First-principles data

## hydrogen-terminated silicon (110) with one Si-H bond per top-layer atom, etch step Cl2(g) → Cl (on a further H) + Cl (on the site's own Si and its neighbour Si), with the surface's Si-Si (the named bond) and Si-H parted, which frees HCl (the first reaction of Cl2 near the Si-Si chain bond of (*Si)(*SiH)SiCl2; once the site has reacted with 1 HCl), 1.25 nm² surface cell
RPBE//r2SCAN+rVV10 results
remark: not checked against measurements
adsorption energy E_ads before reaction (negative = exothermic): 0.11 eV
reaction energy ΔE_r (product relative to isolated reactants): 0.01 eV